{"formula": "O3-NaVS2", "sg": "R-3m", "xc": "HSE06 hybrid DFT", "calculated E_gap [eV]": 1.37}